crystal; system; theory; remark; estimated outward translational kinetic energy of emitted TiF₄ far from the surface, given a recoil of 9.062 eV [eV]; estimated outward translational kinetic energy of emitted TiF₄ far from the surface, given a recoil of 9.411 eV [eV]; estimated outward translational kinetic energy of emitted TiF₄ far from the surface, given a recoil of 10.15 eV [eV]; estimated outward translational kinetic energy of emitted TiF₄ far from the surface, given a recoil of 11.8 eV [eV]
initially bare TiN(100), then modified (N replaced by 3 F: 2.8 per nm²); recoil ejection of TiF4 from the surface, kick along the outward normal to the group TiF4 as a whole with ligands that it shared with its neighbours, which has 1 Ti-N and 4 F-Ti bonds to the surface and whose Ti lies 0.20 Å below the highest atom, 0.71 nm² cell at 0 K; r²SCAN molecular dynamics; not checked against measurements; 1.70; 1.59; 2.79; 4.38